Simulation summary

tetragonal LaNiZnSn2 (space group P4/nmm) by DFT (r2SCAN) => ħω_p,a 4.7 eV, Drude plasma energy ħω_p in the c direction 2.6 eV